First-principles data

crystal  space group  case  functional  remark  result
ZrRh₂Au  No. 123  -  hybrid DFT (HSE06)  -  density of states within about 0.2 eV of the Fermi level 0.671 states/eV per atom; mean Fermi velocity 3.792 10⁵ m/s; shear modulus (Hill average) 97.71 GPa; Young's modulus (Hill average) 254.3 GPa; elastic constant C11 301.6 GPa; elastic constant C12 171.2 GPa
YMo2Si2C  P4/mmm  -  rSCAN  -  density of states within about 0.2 eV of the Fermi level 0.475 states/eV per atom
CoGaGe  No. 216  -  DFT (PBEsol)  -  density of states within about 0.2 eV of the Fermi level 0.643 states/eV per atom; mean Fermi velocity 5.933 10⁵ m/s; shear modulus (Hill average) 44.94 GPa; Young's modulus (Hill average) 121.8 GPa; elastic constant C11 190.8 GPa; elastic constant C12 114.2 GPa
Ta2NbWRu2  Cmmm  -  optPBE-vdW  -  density of states within about 0.2 eV of the Fermi level 0.779 states/eV per atom
Al₃InSe₄  No. 221  uniaxially strained by +1.6% along [110]  WC  doubtful  density of states within about 0.2 eV of the Fermi level 0.491 states/eV per atom
D022 tantalum trialuminide  No. 139  +1% (001) biaxial strain  BEEF-vdW  -  density of states within about 0.2 eV of the Fermi level 0.176 states/eV per atom; mean Fermi velocity 3.135 10⁵ m/s; energy relative to the unstrained cell 3.078 meV/atom; mean in-plane stress, positive in tension 3.098 GPa
Ni₄InSb  No. 12  -  AM05  -  density of states within about 0.2 eV of the Fermi level 0.657 states/eV per atom
MnCo₄Pd  No. 10  -  DFT (r2SCAN)  -  density of states within about 0.2 eV of the Fermi level 0.625 states/eV per atom; spin polarisation near the Fermi level -55.54 %; largest spin moment on one atom 3.786 μB